Computed values

compound	symmetry	case	theory	result
orthorhombic LaScO3	Pnma	P substituting for O (5-fold site), 8.33% P	PBEsol	net spin moment of the cell 1 μB; largest spin moment on one atom 0.419 μB
Na₂SrO₂	P-3m1	-	HSE06	lattice constant a 3.751 Å; lattice constant c 6.181 Å; density 3.651 g/cm³; mean distance to the nearest neighbour 2.382 Å; shortest distance between two atoms 2.327 Å